First-principles data

compound & functional & remark & thermochemical threshold E_th(0 K) [eV] \\
\hline
process RhCl2(NH2)(g) + e⁻ → RhCl(NH2)(g) + Cl⁺(g) + 2e⁻ & PBE0-D3(BJ)//ωB97X-D3(BJ) & not checked against measurements; a ground state's spin is unsure & 15.86 \\